Calculated properties

SnGe (space group P63/mmc) / r²SCAN (remark: doubtful: it includes the strain energy of another functional's geometry) / energy relative to the I-4m2 structure: 21.05 meV/atom